[HSE06 on r²SCAN geometries] amorphous oxide of In and Ga in the atomic ratio 1:2, O atom (bonded to 1 In and 2 Ga; 3.85 Å from the defect) at interstitial H (charge -1; as a hydroxyl; nearest metals Ga at 2.3 Å, In at 2.5 Å, In at 2.5 Å, In at 2.8 Å and Ga at 3.1 Å) (remark: such values missed their lab check; a learned potential made the glass; metals trap two of the electrons, and in HSE06 such forms are almost never as stable as charge +1; includes a lasting rearrangement of the glass): C_Q (e²qQ/h) of ¹⁷O = -5.52 MHz
[DFT (LDA)] 8-formula-unit perovskite SrZrO3 cell containing 1 W in place of Zr and 1 vacant Sr site, lowest-energy configuration found, zero stress, space group P1, pseudocubic axes a ≤ b ≤ c, single-domain response at 0 K and constant strain (remark: the same calculation in r2SCAN+rVV10 missed its lab check; the cell is polar, so this may be a frozen ferroelectric's response): average static permittivity ⟨ε_s⟩ = 37.8, static κ along the a axis = 43.9, static ε_r along b = 37.8, c-axis static κ = 31.6
[hybrid DFT (HSE06)] C-type yttrium(III) oxide, Si_Y-Hf_Y pair, most favourable atomic arrangement for each defect charge (remark: the supercell may bias an open shell's anisotropy; not checked against measurements): lowest eigenvalue of the elastic dipole tensor in charge state -1, with the Fermi level at the VBM (positive for lattice expansion) = -9.2 eV, intermediate principal double-force moment of the defect (elastic dipole, positive = expansive), charge -1, Fermi level at the top of the valence band = 2.6 eV, P_1 in the -1 charge state for E_F = E_v (elastic dipole principal values ordered P_1 ≥ P_2 ≥ P_3, positive for dilatation of the crystal) = 4.7 eV
[LAK on r²SCAN geometries] amorphous InGaZnO_x (In/Ga/Zn molar ratio 2/1/1), O atom (neighbours Zn at 1.98 Å (which has 5 O), In at 2.07 Å (6 O), In at 2.08 Å (4 O); 2.6 Å from the defect) at an O vacancy with one H 3.4 Å away (charge 0; as H on metal; the missing O was bonded to 3 In and 1 Zn; the metals nearest to the vacant site are Ga at 1.7 Å, In at 1.8 Å, In at 2.3 Å, Zn at 2.9 Å and In at 3.6 Å) (remark: a learned potential made the glass; this form is never the stable one in HSE06): s-orbital spin population in the atom's PAW sphere = 0.006 electrons, α minus β p-electron population in the atom's PAW sphere = 0.063 electrons
[DFT-PBEsol] β-Si3N4(0001) with 6.0 NH2 and 6.0 NH per nm², band of the N-H stretch of weakly hydrogen-bonded NH bonded to two Si (2 modes per cell) at the reacting site before the step Ru(chd)(CO)3 → Ru(chd)(CO)2* + CO (chd = 1,3-cyclohexadiene), 1.5 nm² cell (remark: not checked against measurements): IR band intensity per simulation cell (electric field along the surface normal) = 37 km/mol
[rev-vdW-DF2] reaction Si2Cl6* → 2 SiCl3* on Si-terminated IrSi(011) (axes b < a < c) precovered with 5.1 F per nm², surface cell area 1.57 nm² (remark: this method missed its lab check on clean surfaces' barriers; only an estimate, as no saddle converged; the clean surface's value is doubtful): difference in gas-referenced transition-state energy between the covered and clean surfaces (covered − clean) = 1.72 eV
[one-shot HSE06 on r²SCAN+rVV10 orbitals and geometries] (0001)-cut slab of B4 (wurtzite, P63mc) GaN with 7 cationic layers and vacuum on both sides, 2×2 cell (35 Å²), OH⁻ on the +P face and H⁺ on the −P face, 3 each, 1 In-for-Ga substitution(s) in the outermost cation layer at the +P surface (remark: not checked against measurements): solution energy (taking up wurtzite InN and giving off wurtzite GaN) = -0.807 eV per In
[G0W0@ωB97X-D3(BJ)//ωB97X-D3(BJ)] gaseous NbO2Br, name: bromodioxoniobium (remark: not checked against measurements): electron binding energy of occupied level 7, numbered downward from the highest with degenerate levels taken together = 13.7 eV, electron binding energy of occupied level 8, numbered downward from the highest with degenerate levels taken together = 14.1 eV, electron binding energy of occupied level 9, numbered downward from the highest with degenerate levels taken together = 23.8 eV, electron binding energy of occupied level 10, numbered downward from the highest with degenerate levels taken together = 27.7 eV
[r²SCAN on HSE06 geometries] aluminum nitride, v_N-Y_Al pair, charge 0, spin 1/2, about Cs symmetry, nucleus: N with 3 Al at 1.86 to 1.87 Å and 1 Y at 2.26 Å, 2.26 Å from the atom with the most spin (remark: in a test radical the isotropic part was over 25% off the all-electron value): ¹⁴N Fermi contact hyperfine constant = 0.97 MHz, ¹⁴N dipolar HFCC A_dip (A∥ = A_iso + 2A_dip) = 0.90 MHz
[TASK on r²SCAN geometries] InP (F-43m) with Mn on 3.12% of the In sites (6.1×10²⁰ cm⁻³), periodic array of neutral dopants, at the undoped r2SCAN+rVV10 lattice, site symmetry -43m, no spin-orbit coupling (remark: not checked against measurements): depth of the Fermi level below the VBM (pristine host, same hole density, compensating jellium) = 0.182 eV
[HSE06 (relaxed in HSE06) + transition-state theory with r²SCAN prefactors] interstitial O in amorphous In-Ga-O with an In/Ga atomic ratio of 1/1, site-averaged value (remark: a learned potential made the glass; not checked against measurements; it may sooner change its charge at most sites; a lower hop is often missed): log₁₀(k/s⁻¹) for lowest-barrier transfer of the O–O bond to a new O pair, q = 0, 100 °C = -3.9, log₁₀(k/s⁻¹) for lowest-barrier transfer of the O–O bond to a new O pair, q = 0, 250 °C = 0.9, log₁₀(k/s⁻¹) for lowest-barrier transfer of the O–O bond to a new O pair, q = 0, 400 °C = 3.6
[hybrid DFT (HSE06)] O-site F dopant in amorphous InGaZnO (In/Ga/Zn = 4/2/3), site-averaged value (remark: a learned potential made the glass; not checked against measurements; some of the neutral vacancies are shallow in r2SCAN, and may ionise in a larger cell): Fermi level, counted upwards from the conduction band minimum, at which the ion takes two electrons and parts into a neutral O vacancy and a distant ion (charge +1) = 0.66 eV
[RPBE on rescaled PBEsol geometries] Co [P63/mmc], free-standing 1.52 nm diameter [2-1-10] nanowire, 43 atoms per repeat, 300 K, current along the wire (remark: not checked against measurements; a lower magnetic state may have been missed): ballistic conductance G_b with E_F shifted by -0.2 eV = 24.9 G₀, ballistic conductance G_b with E_F shifted by -0.1 eV = 26.9 G₀, ballistic conductance G_b with E_F shifted by +0.1 eV = 29.4 G₀, ballistic conductance G_b with E_F shifted by +0.2 eV = 31.1 G₀
[DFT (r2SCAN)] cubic strontium titanium oxide [Pm-3m, no. 221], Ag_i: Q_Bader(Ag), q = +3 = 1.06 e, Q_Bader(Ag), q = +2 = 0.80 e, Q_Bader(Ag), q = +1 = 0.53 e
[optB86b-vdW on r²SCAN geometries] tungsten semicarbide [P-31m, no. 162], Fe solute, Δμ_i ≤ 0 and vacancy E_f ≥ 0 as the only bounds on the rich limits, no limits from other compounds (remark: not checked against measurements): Q_int (equilibrium, W-rich, from the most stable site) = 4.09 eV, Q_int (equilibrium, C-rich, from the most stable site) = 4.17 eV
[optB88-vdW//rev-vdW-DF2] reaction Si2Cl6* → 2 SiCl3* on Si-terminated tetragonal MoSi2(112) precovered with 3.2 N(CH3)2 per nm², surface cell area 1.24 nm² (remark: the same calculation in rev-vdW-DF2 missed its lab check on clean surfaces' barriers; the clean surface's value is doubtful; DFT didn't follow the whole path; further bonds break past the saddle): difference in gas-referenced transition-state energy between the covered and clean surfaces (covered − clean) = 1.06 eV
[PBEsol ΔSCF on HSE06 geometries] amorphous SiO2 with a monoclinic HfO2(001) overlayer, O atom (bonded to 1 Si at 1.61 Å and 1 Hf at 2.00 Å with an angle of 130°; 4.9 Å from the defect's centre; 0.8 Å into the amorphous SiO2 from the interface) at an O vacancy with added 2 H (charge +2; 0.1 Å into the monoclinic HfO2 from the interface) in a stack (remark: atoms' shifts narrowly missed their lab check; one small model of the interface): O 1s core-level shift relative to the same atom in the defect-free structure = 0.44 eV, initial-state contribution to the O 1s core-level shift relative to the same atom without the defect = 0.53 eV, O 1s chemical shift due to final-state effects, relative to the same atom in the defect-free system = -0.09 eV
[r²SCAN+rVV10] wurtzite cadmium selenide [P6_3mc, no. 186], vanadium at the Cd position: unpaired electron number in the q = +1 state = 2, unpaired electron number in the q = 0 state = 3, μ_V in the PAW sphere at defect charge state q = +1 = 1.91 μ_B, μ_V in the PAW sphere at defect charge state q = 0 = 2.50 μ_B
[LAK on r²SCAN geometries] amorphous oxide of Ga and Zn in the atomic ratio 1:2, Zn atom (bonded to 4 O; 3.33 Å from the defect) at an O vacancy with one H 3.9 Å away (charge -1; as H on metal; the missing O was bonded to 1 Ga and 3 Zn; the metals nearest to the vacant site are Zn at 1.5 Å, Zn at 1.6 Å, Zn at 1.8 Å, Zn at 2.0 Å and Zn at 3.3 Å) (remark: such values missed their lab check; a learned potential made the glass; metals trap two of the electrons, and in HSE06 such forms are almost never as stable as charge +1): ⁶⁷Zn quadrupolar coupling constant C_Q = 12.5 MHz
[DFT (r2SCAN)] niobium trialuminide [I4/mmm, no. 139], tI8 D0₂₂, stretched along [100] under uniaxial stress (remark: past the first instability in r2SCAN): interatomic distance of the most elongated Nb-Al neighbor pair at 15% strain in tension = 3.095 angstrom, interatomic distance of the most elongated Nb-Al neighbor pair at 15.7% strain in tension = 3.108 angstrom, interatomic distance of the most elongated Nb-Al neighbor pair at 16.2% strain in tension = 3.119 angstrom, interatomic distance of the most elongated Nb-Al neighbor pair at 16.9% strain in tension = 3.131 angstrom, interatomic distance of the most elongated Nb-Al neighbor pair at 17.5% strain in tension = 3.146 angstrom
[r²SCAN+rVV10] initially bare Si(111), with adatoms and rest atoms (2×2), after adsorbing 0.7 HF per nm², 1.53 nm² cell (remark: a rebuilt layer, which a real surface needn't reach; from a provisional projection): average back-bond ICOHP to Si before surface modification (bonds that stay intact, surface Si that receives 1 added F) = -5.01 eV, mean ICOHP of the intact Si–Si back bonds after modification, for surface Si bonded to 1 added F = -5.53 eV
[optB88-vdW//rev-vdW-DF2] ZrF3 adsorbed on Al-terminated D023-ZrAl3(110) (remark: the same calculation in rev-vdW-DF2 missed its lab check on binding energies): Gibbs adsorption energy within the harmonic approximation at 200 °C and 10 Pa = -1.34 eV, Gibbs adsorption energy within the harmonic approximation at 300 °C and 10 Pa = -1.06 eV, Gibbs adsorption energy within the harmonic approximation at 400 °C and 10 Pa = -0.79 eV
[r²SCAN+rVV10] rock-salt MgO with 1 Sc for Mg and 1 Li for Mg in 16 formula units, lowest arrangement found, stress-free, space group I4/mmm (remark: not checked against measurements): ECoN(Li) = 6, greatest distance of any Li atom from its ideal site = 0.00 angstrom, average length of the bonds to scandium = 2.087 angstrom, shortest bond distance involving scandium = 2.069 angstrom, ECoN(Sc) = 6, greatest distance of any Sc atom from its ideal site = 0.00 angstrom
[rev-vdW-DF2] CHOH(ads) → HCO(ads) + H(ads) on HfSi(210) (Si termination, b < c < a setting) (remark: this method missed its lab check): activation energy (E_a) relative to the adsorbed reactant state = 0.75 eV
[HSE06 on r²SCAN geometries] amorphous In-Ga-Zn oxide (In:Ga:Zn = 5:1:6), In atom (bonded to 5 O at 2.03 to 2.48 Å), defect-free, quenched sample 7 (remark: such values missed their lab check, which had only other elements; a learned potential made the glass): ¹¹⁵In nuclear quadrupole coupling constant (C_Q) = 320 MHz
[DFT (r2SCAN)] amorphous oxide of Ga and Zn in the atomic ratio 5:1, O atom (bonded to 3 Ga; to 4 Ga without the defect; 1.37 Å from the defect) at an O vacancy with one H 3.9 Å away (charge +1; as H on metal; the missing O was bonded to 3 Ga; the metals nearest to the vacant site are Ga at 1.8 Å, Ga at 2.1 Å, Ga at 2.4 Å, Ga at 2.9 Å and Ga at 3.2 Å) (remark: not checked against measurements; a learned potential made the glass; without the cell's charged background, about 0.2 eV higher per unit of positive charge; with the core hole its sign may differ): initial-state O 1s core-level shift (CLS) from the mean O binding energy in the defect-free film = 0.63 eV, O 1s binding energy shift in the initial-state approximation, relative to the same atom without the defect = 0.80 eV
[binary-encounter-Bethe (BEB) theory on G0W0 levels//ωB97X-D3(BJ)] gaseous LuMe3, name: trimethyllutetium (remark: not checked against measurements): ⟨σ_ion v⟩ for Maxwellian electrons at kT_e = 2 eV = 6.5e-16 m³/s, ⟨σ_ion v⟩ for Maxwellian electrons at kT_e = 3 eV = 4.5e-15 m³/s, ⟨σ_ion v⟩ for Maxwellian electrons at kT_e = 5 eV = 2.6e-14 m³/s, ⟨σ_ion v⟩ for Maxwellian electrons at kT_e = 10 eV = 1.2e-13 m³/s
[transition-state theory with Eckart tunneling on PBE0-D3(BJ)//ωB97X-D3(BJ) (ωB97X-V for some structures)] gas-phase ligand exchange MoCp(CO)2(NO) + Al(CH3)3 → Mo(CH3)(CO)2(NO) + Al(CH3)2Cp (remark: not checked against measurements): common logarithm of the high-pressure limiting rate coefficient in cm³ molecule⁻¹ s⁻¹ at 100 °C = -41.2, common logarithm of the high-pressure limiting rate coefficient in cm³ molecule⁻¹ s⁻¹ at 200 °C = -35.7, common logarithm of the high-pressure limiting rate coefficient in cm³ molecule⁻¹ s⁻¹ at 300 °C = -32.2, common logarithm of the high-pressure limiting rate coefficient in cm³ molecule⁻¹ s⁻¹ at 400 °C = -29.6
[HISS] rutile GeO2 [P42/mnm], Ru on Ge's site, net spin 3 μB at charge +1 and 2 μB at charge 0: generalized coordinate change ΔQ, charge states +1/0 = 1.02 amu^½ Å, maximum ionic displacement between the +1 and 0 charge states = 0.05 angstrom
[PBE0-D3(BJ)/SMD//B3LYP-D4] aqueous oxidation of the Ge-Ge bond of GeH3-GeH3 (a cluster model of germanium) by H2SO5, microsolvated by 3 additional waters, 1 M etchant with its components preassociated, oxidation in a single step (remark: this method missed its lab check): Gibbs free energy of the reactant complex relative to the separated reactants at 25 °C = 29.0 kJ mol⁻¹, TS free energy vs. isolated reactants (2 new Ge-O bonds, Ge-Ge and O-O cleaved, 2 H transfers) at 25 °C = 123.3 kJ mol⁻¹, free energy of the product complex with respect to the isolated reactants at 25 °C = -341.1 kJ mol⁻¹
[r²SCAN on HSE06 geometries] diamond (carbon), Na_C, charge -2, spin 1/2, about C3v symmetry, nucleus: C with 4 C at 1.54 to 1.56 Å, 3.83 Å from the atom with the most spin, mean of 3 alike: atomic spin population (Voronoi partitioning) = 0.003 electrons
[r²SCAN + T-matrix] wurtzite beryllia [P6_3mc, no. 186], vacancy on the Be sublattice, defect charge of -2 (remark: not checked against measurements; the defect's scattering is probably a little low; a charged defect's resonance can depend on the cell's size; a lower structure may have been missed; this charge state may not be the stable one): lowest frequency of resonant phonon scattering, identified from phase shifts, sharp or broad = 9.8 THz